DFT results

With HSE06 on r²SCAN geometries, we obtain for an O atom (bonded to 2 In, 1 Ga and 1 Zn; 3.70 Å from the defect) at interstitial H (charge -1; as H on metal; nearest metals Zn at 1.7 Å, Zn at 1.8 Å, In at 2.2 Å, Zn at 2.5 Å and In at 3.2 Å) in am-InGaZnO4 (remark: such values missed their lab check; a learned potential made the glass; usually not the lowest form at this charge) a quadrupole coupling C_Q of ¹⁷O of -2.80 MHz.

With r²SCAN with semicore states, we obtain for an O atom (bonded to 1 Ga and 3 Zn at 1.89 to 2.03 Å) in amorphous In-Ga-Zn-O (In:Ga:Zn = 4:2:3) (defect-free, quenched sample 2) (remark: such values missed their lab check; a learned potential made the glass) a quadrupole coupling C_Q of ¹⁷O of -1.81 MHz.

Calculations on an O atom (bonded to 1 In, 1 Ga and 2 Zn; 2.79 Å from the defect) at an O vacancy holding one H (charge -1; as H on metal; the missing O was bonded to 1 In, 1 Ga and 1 Zn; nearest metals Zn at 1.5 Å, Ga at 1.6 Å, In at 2.4 Å, Ga at 3.1 Å and Zn at 3.3 Å) in amorphous In-Ga-Zn-O (In:Ga:Zn = 1:3:2) with LAK on r²SCAN geometries (remark: such values missed their lab check; a learned potential made the glass; the structure isn't a minimum in HSE06; metals trap two of the electrons, and in HSE06 such forms are almost never as stable as charge +1) yield a quadrupole coupling C_Q of ¹⁷O of 1.51 MHz.

With HSE06 on r²SCAN geometries, we obtain for an O atom (bonded to 4 In; 3.23 Å from the defect) at an O vacancy (charge +2; the missing O was bonded to 3 In; nearest metals In at 2.5 Å, In at 2.9 Å, In at 3.2 Å, In at 3.6 Å and In at 3.8 Å) in am-In2O3 (remark: such values missed their lab check; a learned potential made the glass; includes a lasting rearrangement of the glass) a quadrupole coupling C_Q of ¹⁷O of -3.14 MHz.

With HSE06 on r²SCAN geometries, we obtain for an O atom (bonded to 4 In; 2.85 Å from the defect) at interstitial H (charge +1; as a hydroxyl; nearest metals In at 2.3 Å, Zn at 2.5 Å, In at 2.6 Å, In at 2.6 Å and In at 2.9 Å) in indium zinc oxide (amorphous, 1 In per 1 Zn) (remark: such values missed their lab check; a learned potential made the glass) a quadrupole coupling C_Q of ¹⁷O of -1.61 MHz.

Calculations on an O atom (bonded to 2 In and 2 Zn; 3.91 Å from the defect) at interstitial H (charge +1; as a hydroxyl; nearest metals Zn at 2.2 Å, Zn at 2.4 Å, Zn at 2.5 Å, Ga at 2.5 Å and In at 2.7 Å) in amorphous In-Ga-Zn-O (In:Ga:Zn = 1:1:2) with r²SCAN (remark: such values missed their lab check; a learned potential made the glass; the sign means little, as η is near 1) yield a quadrupole coupling C_Q of ¹⁷O of 1.74 MHz and a field-gradient asymmetry η of 0.96.

Calculations on an O atom (bonded to 3 In and 1 Zn; 2.58 Å from the defect) at an O vacancy holding two H (charge +2; as one H on metal and a hydroxyl; the missing O was bonded to 1 In, 1 Ga and 1 Zn; nearest metals Zn at 1.7 Å, Ga at 2.0 Å, In at 2.8 Å, Zn at 3.3 Å and Zn at 3.3 Å) in amorphous In-Ga-Zn oxide (In:Ga:Zn = 5:1:6) with HSE06 on r²SCAN geometries (remark: such values missed their lab check; a learned potential made the glass; the sign means little, as η is near 1) yield a quadrupole coupling C_Q of ¹⁷O of 1.18 MHz.

With HSE06 on r²SCAN geometries, we obtain for an O atom (bonded to 2 In and 1 Ga at 1.82 to 2.22 Å) in indium gallium oxide (amorphous, 3 In per 1 Ga) (defect-free, quenched sample 4) (remark: such values missed their lab check; a learned potential made the glass) a quadrupole coupling C_Q of ¹⁷O of 3.96 MHz.

Calculations on an O atom (bonded to 1 Ga and 3 Zn at 1.92 to 2.08 Å) in gallium zinc oxide (amorphous, 1 Ga per 2 Zn) (defect-free, quenched sample 1) with LAK on r²SCAN geometries (remark: such values missed their lab check; a learned potential made the glass) yield a quadrupole coupling C_Q of ¹⁷O of -1.98 MHz.

With HSE06 on r²SCAN geometries, we obtain for an O atom (bonded to 4 Zn; 3.28 Å from the defect) at interstitial H (charge +1; as a hydroxyl; nearest metals Zn at 2.5 Å, Zn at 2.5 Å, In at 2.7 Å, Ga at 2.9 Å and Zn at 3.0 Å) in amorphous In-Ga-Zn oxide (In:Ga:Zn = 1:3:6) (remark: such values missed their lab check; a learned potential made the glass; the structure isn't a minimum in HSE06) a quadrupole coupling C_Q of ¹⁷O of -2.49 MHz.

Calculations on an O atom (bonded to 3 In and 1 Zn at 2.00 to 2.29 Å) in amorphous In-Ga-Zn-O (In:Ga:Zn = 3:1:1) (defect-free, quenched sample 2) with r²SCAN with semicore states (remark: such values missed their lab check; a learned potential made the glass) yield a quadrupole coupling C_Q of ¹⁷O of -2.10 MHz.

Calculations on an O atom (bonded to 4 Zn; 3.19 Å from the defect) at interstitial H (charge -1; as a hydroxyl; nearest metals Zn at 2.2 Å, In at 2.4 Å, Zn at 2.5 Å, In at 2.6 Å and Zn at 2.6 Å) in amorphous In-Zn oxide (In:Zn = 1:3) with r²SCAN (remark: such values missed their lab check; a learned potential made the glass; it may ionize in a larger cell; metals trap two of the electrons, and in HSE06 such forms are almost never as stable as charge +1; includes a lasting rearrangement of the glass) yield a quadrupole coupling C_Q of ¹⁷O of 3.91 MHz and a field-gradient asymmetry η of 0.48.

With LAK on r²SCAN geometries, we obtain for an O atom (bonded to 1 In, 1 Ga and 1 Zn; 3.24 Å from the defect) at an O vacancy (charge +2; the missing O was bonded to 1 In and 2 Ga; nearest metals Ga at 2.3 Å, In at 2.5 Å, Ga at 2.6 Å, In at 3.1 Å and In at 3.6 Å) in amorphous In-Ga-Zn-O (In:Ga:Zn = 2:1:1) (remark: such values missed their lab check; a learned potential made the glass) a quadrupole coupling C_Q of ¹⁷O of 4.39 MHz.

With LAK on r²SCAN geometries, we obtain for an O atom (bonded to 2 Ga and 1 Zn; 3.75 Å from the defect) at interstitial H (charge +1; as a hydroxyl; nearest metals Ga at 2.4 Å, Zn at 2.4 Å, Ga at 2.6 Å, Ga at 3.1 Å and Ga at 3.2 Å) in gallium zinc oxide (amorphous, 5 Ga per 1 Zn) (remark: such values missed their lab check; a learned potential made the glass) a quadrupole coupling C_Q of ¹⁷O of 5.05 MHz.

Calculations on an O atom (bonded to 3 Ga; 3.08 Å from the defect) (the 2nd highest in coupling of 3 such) at an O vacancy (charge 0; the missing O was bonded to 3 Ga; nearest metals Ga at 1.3 Å, Ga at 1.8 Å, Ga at 1.9 Å, Ga at 3.2 Å and Ga at 3.4 Å) in am-Ga2O3 with HSE06 on r²SCAN geometries (remark: such values missed their lab check; a learned potential made the glass; includes a lasting rearrangement of the glass) yield a quadrupole coupling C_Q of ¹⁷O of 6.04 MHz.

With HSE06 on r²SCAN geometries, we obtain for an O atom (bonded to 2 In and 1 Ga; 3.18 Å from the defect) at an O vacancy holding one H (charge +1; as H on metal; the missing O was bonded to 4 In; nearest metals In at 2.1 Å, In at 2.2 Å, In at 2.3 Å, Ga at 3.3 Å and In at 3.6 Å) in indium gallium oxide (amorphous, 1 In per 2 Ga) (remark: such values missed their lab check; a learned potential made the glass) a quadrupole coupling C_Q of ¹⁷O of 5.23 MHz.

With LAK on r²SCAN geometries, we obtain for an O atom (bonded to 3 In and 1 Ga at 1.94 to 2.44 Å) in indium gallium oxide (amorphous, 2 In per 1 Ga) (defect-free, quenched sample 2) (remark: such values missed their lab check; a learned potential made the glass) a quadrupole coupling C_Q of ¹⁷O of 3.44 MHz.

Calculations on an O atom (bonded to 2 In and 2 Zn; 3.30 Å from the defect) at interstitial H (charge -1; as H on metal; nearest metals Zn at 1.6 Å, In at 1.9 Å, Zn at 2.7 Å, Zn at 2.8 Å and Zn at 2.8 Å) in indium zinc oxide (amorphous, 1 In per 2 Zn) with r²SCAN (remark: such values missed their lab check; a learned potential made the glass; the structure isn't a minimum in HSE06; usually not the lowest form at this charge) yield a quadrupole coupling C_Q of ¹⁷O of 2.80 MHz and a field-gradient asymmetry η of 0.55.

Calculations on an O atom (bonded to 4 In; 3.60 Å from the defect) at an O vacancy (charge 0; the missing O was bonded to 1 In and 2 Ga; nearest metals Ga at 1.4 Å, In at 1.9 Å, Ga at 2.0 Å, In at 3.5 Å and In at 3.6 Å) in amorphous In-Ga-Zn oxide (In:Ga:Zn = 4:1:1) with LAK on r²SCAN geometries (remark: such values missed their lab check; a learned potential made the glass; the sign means little, as η is near 1) yield a quadrupole coupling C_Q of ¹⁷O of 1.46 MHz.

With r²SCAN, we obtain for an O atom (bonded to 2 In and 2 Zn; 3.54 Å from the defect) at interstitial H (charge +1; as a hydroxyl; nearest metals In at 2.6 Å, In at 2.6 Å, Zn at 2.7 Å, Zn at 2.8 Å and Zn at 3.0 Å) in indium zinc oxide (amorphous, 2 In per 1 Zn) (remark: such values missed their lab check; a learned potential made the glass; includes a lasting rearrangement of the glass) a quadrupole coupling C_Q of ¹⁷O of -1.06 MHz and a field-gradient asymmetry η of 0.68.

Calculations on an O atom (bonded to 2 Ga and 1 Zn; 3.03 Å from the defect) at interstitial H (charge +1; as a hydroxyl; nearest metals Ga at 2.3 Å, Zn at 2.6 Å, Ga at 2.9 Å, In at 3.1 Å and Ga at 3.2 Å) in amorphous In-Ga-Zn-O (In:Ga:Zn = 2:2:1) with r²SCAN (remark: such values missed their lab check; a learned potential made the glass; includes a lasting rearrangement of the glass) yield a quadrupole coupling C_Q of ¹⁷O of 5.38 MHz and a field-gradient asymmetry η of 0.20.

Calculations on an O atom (bonded to 1 In, 2 Ga and 1 Zn at 1.94 to 2.19 Å) in amorphous In-Ga-Zn-O (In:Ga:Zn = 3:1:2) (defect-free, quenched sample 2) with LAK on r²SCAN geometries (remark: such values missed their lab check; a learned potential made the glass) yield a quadrupole coupling C_Q of ¹⁷O of -3.07 MHz.

Calculations on an O atom (bonded to 3 In and 1 Zn; 3.88 Å from the defect) at an O vacancy (charge +2; the missing O was bonded to 4 In and 1 Zn; nearest metals Zn at 2.2 Å, In at 2.5 Å, In at 2.6 Å, In at 2.7 Å and In at 2.8 Å) in indium zinc oxide (amorphous, 5 In per 1 Zn) with HSE06 on r²SCAN geometries (remark: such values missed their lab check; a learned potential made the glass) yield a quadrupole coupling C_Q of ¹⁷O of -1.81 MHz.

Calculations on an O atom (bonded to 2 In, 1 Ga and 1 Zn; 2.97 Å from the defect) at interstitial H (charge +1; as a hydroxyl; nearest metals Zn at 2.5 Å, In at 2.7 Å, In at 2.7 Å, In at 2.7 Å and Zn at 2.9 Å) in amorphous In-Ga-Zn oxide (In:Ga:Zn = 2:1:3) with LAK on r²SCAN geometries (remark: such values missed their lab check; a learned potential made the glass; includes a lasting rearrangement of the glass) yield a quadrupole coupling C_Q of ¹⁷O of 2.20 MHz.